Simulation summary

[Sn(C₂H₃O₂)(OH)₄(H₂O)]− in water, octahedral, singlet, ligand bound by 1 carboxyl O; ligand, in any protonation state: acetate by B3LYP-D4/C-PCM with no outer waters -> internuclear distance between the most positively charged H and the O bonded to it 0.972 Å, ZPVE 332.8 kJ/mol, tin coordination number (CN) 6
[Mn(C₃H₂O₄)(H₂O)₄]+ in aqueous media, octahedral, quintet, ligand bound by 2 carboxyl O; ligand, in any protonation state: malonate by B3LYP-D4/C-PCM with no outer waters -> internuclear distance between the most positively charged H and the O bonded to it 0.974 Å, ZPVE 402.5 kJ/mol, manganese coordination number (CN) 6
[Ru(H₂PO₄)(OH)₃(H₂O)₂] species in an aqueous medium, octahedral, triplet, ligand bound by 1 phosphoryl O, protonated at phosphoryl O ×2; ligand, in any protonation state: phosphate by B3LYP-D4/C-PCM with no outer waters -> internuclear distance between the most positively charged H and the O bonded to it 0.973 Å, ZPVE 343.2 kJ/mol, ruthenium coordination number (CN) 6